Simulation summary

hafnium zirconium oxide HfZrO<sub>4</sub> (P2<sub>1</sub>), Ag<sub>Zr</sub> defect, alloy with an ordered atomic arrangement | DFT-r2SCAN (remark: the spin is unsure) | local magnetic moment on the Ag atom in charge state -2, within its PAW sphere 0.47 Bohr magnetons
tantalum nitride Ta<sub>2</sub>N (P-3m1), free-standing (10-10) nanofilm (thickness 1.78 nm), atomic layers: 20, termination: Ta on both faces, as-cut spacing to next Ta layer: 0.89 Å, temperature: 300 K, transport direction: [0001] | DFT-r2SCAN (remark: not checked against measurements; magnetic here, unlike the bulk, perhaps spuriously; functionals differ widely on its moments) | ballistic Landauer conductance per width 14.0 G₀/nm | Sharvin conductance per unit cross section G<sub>Sh</sub>/A 0.610 ×10¹⁵ S/m² | ballistic conductance per area normalized to the bulk value 0.660 | σ/σ<sub>bulk</sub> (same constant τ) 0.388 | proportion of the ballistic conductance G<sub>bal</sub> in the spin channel with the higher transmission 50 %
adsorbed BF + adsorbed H → adsorbed HF + adsorbed B over Rh(100) | optB88-vdW//rev-vdW-DF2 (remark: not checked against measurements) | reaction energy for separately adsorbed reactants and products 1.45 eV
reaction Al(CH3CH(CH2)CH3)2(acac)* → Al(CH3CH(CH2)CH3)2* + acac* on Al/Cu-terminated η2-CuAl(001) (axes b < c < a), acac: acetylacetonate | optB88-vdW//rev-vdW-DF2 (remark: the same calculation in rev-vdW-DF2 missed its lab check; only an estimate, as no saddle converged) | forward activation barrier from the adsorbed reactant 1.63 eV | E<sub>TS</sub> − E(gas-phase reactant) -1.11 eV
chd* → cyclo[CH<sub>2</sub>CHCHCHCHCH]* + H* on the (110) facet of Mo precovered with 3.6 N(CH<sub>3</sub>)<sub>2</sub> per square nanometre, 1.12 nm² cell, chd: 1,3-cyclohexadiene | harmonic transition-state theory on RPBE//rev-vdW-DF2 (remark: the layer rearranges into a higher form than its reference, and a lower one may exist; any barrier to entering the layer is left out; may be too fast, as any rise to the separated fragments isn't counted) | common logarithm of the reaction probability per surface collision from the gas phase at 300 °C, layer blocking not included -19.0
alpha-quartz SiO<sub>2</sub> (P3<sub>2</sub>21), Mg<sub>Si</sub>–K<sub>i</sub>, charge 0, spin 1/2, about C1 symmetry, nucleus: Si with 4 O at 1.59 to 1.66 Å, 3.65 Å from the atom with the most spin | PBEsol on HSE06 geometries (remark: HSE06, which gave the structure, may spread the hole too far; the isotropic part lacks core polarization) | isotropic HFCC of ²⁹Si 6.32 MHz | b(²⁹Si) (A∥ = a + 2b) -1.89 MHz
the intermediate in the aqueous cleavage of the Al-As bond of Al(OH)2(H2O)-AsH2 (a cluster model of AlAs) by HBr, 3 further explicit waters, etchant at 1 mol/L, its parts already together, direct path with no adduct; at this point: with the bond whole and no new group other than water on the metal | ωB97M-V/SMD//B3LYP-D4 | Wiberg bond index of the Al–As bond to the leaving group 0.33 | IAO net charge q(Al) of the central atom 1.44 e | IAO partial charge of the leaving arsenic atom 0.24 e
unmodified platinum (111), ordered monolayer of the alkyne C10H18 (R-C≡CH → RCC* + ½ H2, R = octyl) | rev-vdW-DF2 (remark: not checked against measurements; a small difference, which magnifies errors) | ΔE<sub>rxn</sub> per additional molecule for a coverage change from 3.75 to 4.28 nm⁻² (exothermic if negative) -1.2 eV | ΔE<sub>rxn</sub> per additional molecule for a coverage change from 4.28 to 5.00 nm⁻² (exothermic if negative) -2.0 eV
indium phosphide InP (F-43m), F_i at the In-terminated core of the 30° Shockley partial, Burgers vector 1/6⟨112⟩, line along ⟨110⟩, glide plane (111), core structure: glide set, with its core atoms paired along the line, one defect per 16.7 Å of line | HSE06 on r2SCAN geometries (remark: not checked against measurements) | equilibrium charge state q at the dislocation core for E<sub>F</sub> = E<sub>VBM</sub> + 65% of E<sub>g</sub> 1 e | most stable charge state in the bulk with the Fermi level 65% of the way up the gap -1 e | charge transition level ε(+1/-1) in the bulk, relative to the VBM 0.38 eV
an O vacancy near the interface of amorphous La2O3 on amorphous HfO2, 1.3 Å into the amorphous HfO2 from interface 1, at a site bonded to 3 Hf + 1 La, Fermi level at the VBM of amorphous La2O3, against O2 molecules | DFT-r2SCAN (remark: one site in one model; not checked against measurements) | formation energy of the defect with charge q = 0 6.72 eV | formation energy of the defect with charge q = -1 10.19 eV
amorphous ternary oxide containing indium and zinc in a mole ratio of 2 to 1, In atom (with a share of the trapped electrons; neighbours O at 2.10, 2.10 and 2.14 Å; nearest metal In at 2.84 Å; 1.42 Å from the defect) at an O vacancy (charge 0; the missing O was bonded to 4 In; nearest metals In at 1.4 Å, In at 2.0 Å, In at 2.4 Å, In at 2.8 Å and Zn at 3.7 Å) | r2SCAN ΔSCF (remark: not checked against measurements; a learned potential made the glass) | In 3d chemical shift in binding energy, referenced to the average of all In sites in the defect-free film 0.15 eV
amorphous ternary oxide containing gallium and zinc in a mole ratio of 1 to 1, O atom (bonded to 2 Ga and 1 Zn; 2.16 Å from the defect) at interstitial H (charge +1; as a hydroxyl; nearest metals Ga at 2.4 Å, Zn at 2.6 Å, Ga at 2.7 Å, Zn at 2.9 Å and Ga at 3.1 Å) | LAK on r2SCAN geometries (remark: such values missed their lab check; a learned potential made the glass; the sign means little, as η is near 1) | ¹⁷O quadrupole coupling constant (C_Q) 2.71 MHz
ScF<sub>3</sub>(100) at its fivefold site, reaction Sc* + F* + Htfac(g) → Sc(tfac)* + HF(g) (tfac = trifluoroacetylacetonate) at a top Sc atom (originally bonded to 5 F), surface unit cell of 1.62 nm² | HSE06-D3(BJ)//r2SCAN+rVV10 (remark: not checked against measurements; includes a rearrangement of the surface) | reaction energy for uptake of the ligand -0.99 eV
gaseous TeOCl2, name: dichlorooxotellurium | binary-encounter-Bethe (BEB) theory on Hartree-Fock orbitals with an ωB97M-V threshold (remark: this method missed its lab check) | σ<sub>max</sub> (total electron-impact ionization) 11.1 Å²
the reactant complex of the gas-phase protolysis TaCl2F3 + HCl → TaCl3F2 + HF, singlet | ωB97X-D3(BJ) | length of the Ta–F bond that is cleaved in the reaction 1.88 Å | Mayer bond index of the Ta-F bond that the reaction cleaves 0.99 | length of the H–Cl bond that is cleaved in the reaction 1.29 Å | Mayer bond index of the H-Cl bond that the reaction cleaves 0.94 | r_Ta–Cl (bond formed during the reaction) 2.81 Å | MBO(Ta–Cl) for the bond formed during the reaction 0.29
gaseous Ru(Me-amd)(CO)2, name: dicarbonyl(N,N'-dimethylacetamidinato)ruthenium | G0W0@ωB97X-D3(BJ)//ωB97X-D3(BJ) (remark: not checked against measurements) | negative of the energy of occupied level 19 relative to vacuum, counted from the highest, degenerate levels grouped 17.4 eV | negative of the energy of occupied level 20 relative to vacuum, counted from the highest, degenerate levels grouped 18.5 eV | negative of the energy of occupied level 21 relative to vacuum, counted from the highest, degenerate levels grouped 21.2 eV | negative of the energy of occupied level 22 relative to vacuum, counted from the highest, degenerate levels grouped 23.0 eV | negative of the energy of occupied level 23 relative to vacuum, counted from the highest, degenerate levels grouped 23.9 eV | negative of the energy of occupied level 24 relative to vacuum, counted from the highest, degenerate levels grouped 26.5 eV
a single In adatom on bare MgO(100) | r2SCAN+rVV10 (remark: this method missed its lab check on barriers; the search for paths was incomplete) | adatom migration barrier for hopping in the most favorable direction 0.042 eV
Zr solute at the Σ13 (431)/[-111] symmetrical tilt grain boundary of fcc Cu, solute coverage of one atom per 0.98 nm² | RPBE (remark: only its sign in r2SCAN was checked against measurements) | Rice-Wang strengthening energy per solute atom (positive = strengthening, negative = embrittling), solute left at its as-cleaved site 0.96 eV
KNbO<sub>3</sub> in its perovskite form, (110)-oriented film under +2% biaxial strain, monoclinic Cm phase, pseudocubic axes with a ≤ b | r2SCAN+rVV10 (remark: not checked against measurements; functionals give different space groups; one mode may be slightly unstable) | mean polar off-centring of niobium along the a axis 0.109 Å | polar displacement parallel to b averaged over niobium sites 0.111 Å | mean polar displacement Δ_Nb along c 0.159 Å
bare α-Al2O3(0001), surface Al atom (bonded to 3 O, and to S of the adsorbate; 0.4 Å above the adsorbate-free surface's top heavy atom) beside adsorbed atomic S, coverage 0.73 per nm² | HSE06 ΔSCF on r2SCAN+rVV10 geometries (remark: its lab check passed, but had no case like this; its calibration, in a metal, may not carry over) | Al 2p3/2 BE (vs. E<sub>vac</sub> of the adsorbate-free surface, one-point calibration to experiment) 78.79 eV
4H-SiC (P63mc), Al on Si's site next to O on C's site, 4H polytype, charge -1, on the Si site with 4 C at 1.88 to 1.89 Å and the C site with 4 Si at 1.88 to 1.90 Å | DFT-r2SCAN | atoms-in-molecules (AIM) charge of one carbon atom 3.7 Å from the defect's center -2.79 e | atoms-in-molecules (AIM) charge of one silicon atom 3.7 Å from the defect's center 2.74 e | atoms-in-molecules (AIM) charge of one carbon atom 3.8 Å from the defect's center -2.74 e
reaction Ru(C6H6)(chd)* → Ru(C6H6)* + chd* on Al-terminated RuAl(100) precovered with 1.2 chd per nm², 1.61 nm² cell, chd: 1,3-cyclohexadiene | rev-vdW-DF2 (remark: this method missed its lab check on clean surfaces' barriers; no saddle, and the path may rise further) | proposed-path barrier height above the adsorbed initial state 3.26 eV | E<sub>max</sub> of the proposed path vs. gas-phase reactant 2.47 eV
periodic (001) heterostructure of alternating SrTiO<sub>3</sub> and CaTiO<sub>3</sub> perovskite layers, 1+3 cation planes per period, relaxed, Pmc21 (#26), axes of the pseudocubic cell with a ≤ b | DFT (LDA) (remark: the same calculation in PBEsol on the r2SCAN+rVV10 structure missed its lab check) | ε<sub>∞</sub>,aa 6.31 | ε^∞_bb 6.31 | high-frequency dielectric constant along c 6.29
adsorbate-free β-phase Ga<sub>2</sub>O<sub>3</sub>(010), ordered monolayer of the amine C8H19N (R-NH2 → RNH2*, R = octyl) | rev-vdW-DF2 (remark: not checked against measurements; the uncoated surface has a lower, rebuilt form; a small difference, which magnifies errors; at one density or more, includes a rearrangement of the surface) | ΔE<sub>rxn</sub> per additional molecule for a coverage change from 1.46 to 2.91 nm⁻² (exothermic if negative) -2.0 eV | ΔE<sub>rxn</sub> per additional molecule for a coverage change from 2.91 to 4.37 nm⁻² (exothermic if negative) -1.9 eV